Computed values

According to r2SCAN+rVV10//rev-vdW-DF2, cyclo[CCCHCH2CHCCHCH]* on Pt(111) (remark: the same calculation in rev-vdW-DF2 missed its lab check) has a formation energy relative to CH4(g) and H2(g) of 9.13 eV.